[ωB97X-D3(BJ)] the gas-phase protolysis TaCp(CO)4 + PH3 → Ta(PH2)(CO)4 + CpH: Ta-P distance (new bond, first product) = 2.43 Å, first-product Mayer bond order for the newly created Ta–P bond = 1.12, Hirshfeld partial charge on the Ta atom of the first product = 0.20 e, length of the new hydrogen–carbon bond in the second reaction product = 1.11 Å, H–C Mayer bond order in the second product (new bond) = 0.92